Computed values

| formula | system | functional | remark | ε(-1/-3) − E_VBM (monolayer WSe₂) [eV] |
|---|---|---|---|---|
| a W vacancy near the interface of amorphous Al2O3 on monolayer WSe2 | 3.2 Å into the monolayer WSe2 from interface 2, at a site bonded to 6 Se | HISS | one site in one model; includes a wider rearrangement of the stack; the carrier is trapped on other atoms nearby; not converged with the cell's size; a broken-symmetry spin state; the same calculation in HSE06 missed its lab check | 1.02 |